First-principles data

Within G0W0@r²SCAN, rhombohedral CsGeCl3 (gap: G0W0, wavelength: 589, thickness: 500) is found to have a computed G₀W₀ quasiparticle gap to which the spectrum is aligned of 3.37 eV.
SeOBr2 (space group P21, no. 4) was studied in r²SCAN+D4, where its mean atomic volume equals 28.5 Å^3/atom.
tetragonal CsO2 was studied in r²SCAN, where its mass density equals 3.95 g cm⁻³ and its energy of cohesion equals 3.05 eV/atom. As measured, it has a density of 3.77 g/cm³ (292 K, pycnometry in toluene).
NiMo2O6 (space group P42/mnm, no. 136) was studied in r²SCAN, where its mass density equals 6.03 g cm⁻³, its formation energy ΔEcp relative to the most competing phases equals 13 meV/atom and its energy of cohesion equals 5.58 eV/atom.
Within r²SCAN, double perovskite Ca2AlNbO6 is found to have a heat of formation of -3.29 eV/atom.
Cs2RbInBr6 (space group Fm-3m, no. 225) was studied in r²SCAN+rVV10, where its mass density equals 3.98 g cm⁻³, its formation energy ΔEcp relative to the most competing phases equals 46 meV/atom and its energy of cohesion equals 3.03 eV/atom.
Within r²SCAN, VOs2 (space group Pnma, no. 62) is found to have a total magnetic moment per atom of 0.00 Bohr magnetons per atom.
Within HSE06, K2PtH4 (space group P4/mmm, no. 123) is found to have a computed lowest direct bandgap of 2.29 eV.
Within HSE06, Ba2AuNbO6 (space group I4/m) is found to have a total magnetic moment per atom of 0.00 Bohr magnetons per atom.
alpha-MoB2 (space group P6/mmm, no. 191) was studied in GGA-PBE, where its mass density equals 7.39 g cm⁻³, its energy of cohesion equals 6.56 eV/atom and its Fermi-level density of states equals 0.51 per eV per atom. Measurements on it find a density of 7.78 g/cm³ (hexagonal, theoretical density) and a cohesive energy of 6.55 eV per atom (hexagonal, atomization energy from thermochemical data at 298 K).
C40 TiSi2 was studied in r²SCAN, where its heat of formation equals -0.50 eV/atom. Experimentally, TiSi2 (orthorhombic, Fddd) has a formation enthalpy of -42.9 kcal/mol.
Within HSE06, BaLu2O4 (space group Cmcm) is found to have a computed lowest direct bandgap of 4.43 eV.